First-principles data

* Al3As2Sb (space group I-4m2): r²SCAN (remark: doubtful) electron effective mass m* 0.34 m_e
* TiNb3Al2C2 (space group P-3m1): optB88-vdW average DOS within approximately ±0.4 eV of the Fermi level 0.378 states/eV per atom
* In₃GaSbBi₃ (space group #25), +0.5% uniaxial strain along [100]: PBEsol calculated energy band gap 0.00 eV
* defect chalcopyrite zinc gallium telluride: PBEsol directionally averaged hole effective mass (harmonic mean) 0.190 m_e
* Pb₂LaNbO₆ (space group #25), -3% uniaxial strain along [001]: PBE0@PBE calculated energy band gap 3.55 eV
* In₃AlO₆ (space group #146): GW (G₀W₀@PBE) calculated minimum vertical band gap 2.924 eV
* RbNbF₃ (space group #221): PBE (remark: doubtful: a missing or small moment may come from starting with too little spin, or none) average DOS within approximately ±0.4 eV of the Fermi level 1.006 states/eV per atom, elastic constant C11 118.3 GPa, elastic constant C12 48.98 GPa, elastic constant C44 -0.59 GPa
* 27R-silicon carbide, +0.8% uniaxial strain along [11-20]: PBEsol a-axis length 3.080 angstrom, c lattice constant 67.94 angstrom, crystallographic density Dx 3.205 g cm⁻³, ⟨dNN⟩ 1.885 angstrom, minimum first-shell distance around C 1.884 angstrom, longest C bond length in the first coordination shell 1.895 angstrom [expt.: unstrained SiC (27R, R3m): a = 3.073, c = 67.86 Å, density = 3.21 g/cm³]
* Pd₃Pb₂S₂ (space group #166), +2% uniaxial strain along [11-20]: PBEsol average strain perpendicular to the loading direction -0.679 %
* germanium (Ge): PBE (remark: without LO-TO splitting) highest phonon wavenumber at q = 0 (without LO–TO splitting) 277 1/cm [expt.: highest zone-centre phonon = 301 cm⁻¹ (diamond type, Raman scattering)]
* Ti₂V₂Si₃Pd (space group #6): PET-OMat-S (machine-learned potential) softest optical mode frequency at q = 0 (negative if unstable) 99.62 1/cm
* PtPdFe₂ (space group #12): EAM (force field) Voigt–Reuss–Hill shear modulus 53.48 GPa, aggregate Young's modulus Y (VRH) 146.6 GPa, polycrystalline Poisson's ratio ν (Hill average) 0.371, polycrystalline P-wave velocity 4.422 km s⁻¹, transverse acoustic velocity vT in polycrystalline form 2.003 km s⁻¹, Debye temperature derived from elastic moduli 286.9 K
* TiSi₂C₂Sn (space group #156): PBE average DOS within approximately ±0.2 eV of the Fermi level 0.412 states/eV per atom, maximum local spin moment 0.273 μ_B
* NbPtSi (space group #216): MACE-MPA-0 (machine-learned potential) Voigt–Reuss–Hill shear modulus 18.99 GPa, aggregate Young's modulus Y (VRH) 55.07 GPa, elastic constant C11 214.1 GPa, elastic constant C12 169.6 GPa, elastic constant C44 17.06 GPa, polycrystalline Poisson's ratio ν (Hill average) 0.450
* Li₂MnN₂ (space group #164), -0.75% uniaxial strain along [1-100]: r²SCAN maximum local spin moment 2.664 μ_B, strain energy per atom 0.484 meV per atom, longitudinal stress in uniaxial tension (+) or compression (−) -2.502 GPa
* La2ZnTi3O10 (space group I-4m2): PBE volume 12.6 A^3/atom
* PZT 50/50 (Pb₂ZrTiO₆) (space group #25): PBE ΔHf -2.41 eV/atom
* TiVO₄ (space group #7), +0.75% biaxial strain in the (001) plane: LDA average DOS within approximately ±0.4 eV of the Fermi level 0.373 states/eV per atom, spin polarization near EF 75.37 %, maximum local spin moment 0.882 μ_B
* sodium tetrafluoroaurate (NaAuF₄) (space group #140), +1% biaxial strain in the (110) plane: PBE out-of-plane strain normal to (110) -0.537 %
* CuNi₂O₃ (space group #164): r²SCAN magnetization M 0.50 μ_B/atom
* LiFe₂ZnAs₂ (space group #51), -1% biaxial strain in the (001) plane: PET-OMAD-S (machine-learned potential) volume 13.6 A^3/atom
* rock-salt zirconium carbide (space group #225): PBE (remark: doubtful) ⟨dNN⟩ 2.355 angstrom
* Gd₂In (space group #194): PBE maximum local spin moment 7.218 μ_B
* Co₃NiSi₈ (space group #47), +3% biaxial strain in the (001) plane, other dimensions held: PBEsol strain energy per atom 28.50 meV per atom, average in-plane stress (tensile positive) 11.22 GPa
* TaWCo6 (space group P4/mmm), +1.6% biaxial strain in the (001) plane, other dimensions held: PBEsol average DOS within approximately ±0.2 eV of the Fermi level 0.998 states/eV per atom, strain energy per atom 11.23 meV per atom, average in-plane stress (tensile positive) 9.688 GPa
* Y2Se2HI (space group Pmm2): MACE-MPA-0+D3(BJ) (machine-learned potential) volume 24.9 A^3/atom
* Hf₂ZrTiO₈ (space group #21): PBEsol longest Zr bond length in the first coordination shell 2.097 angstrom
* Sn₄Ge₃C (space group #215): PBEsol (remark: doubtful) average DOS within approximately ±0.2 eV of the Fermi level 0.121 states/eV per atom
* VCrH (space group #8), +4.5% biaxial strain in the (001) plane: PBE a-axis length 4.529 angstrom, cell parameter along the b axis 3.008 angstrom, c lattice constant 4.202 angstrom, crystallographic density Dx 6.078 g cm⁻³, ⟨dNN⟩ 1.773 angstrom, minimum first-shell distance around Cr 1.746 angstrom
* In₃SbS₃ (space group #161): PET-OMAD-S (machine-learned potential) elastic constant C44 16.72 GPa, polycrystalline Poisson's ratio ν (Hill average) 0.305, polycrystalline P-wave velocity 3.643 km s⁻¹, transverse acoustic velocity vT in polycrystalline form 1.930 km s⁻¹, Debye temperature derived from elastic moduli 221.0 K
* Na₂O₆IBr (space group #8): PBEsol (remark: doubtful) directionally averaged hole effective mass (harmonic mean) 4.114 m_e
* NbNiSi (space group #216): LDA average DOS within approximately ±0.2 eV of the Fermi level 0.898 states/eV per atom, ⟨vF⟩ 3.231 10⁵ m/s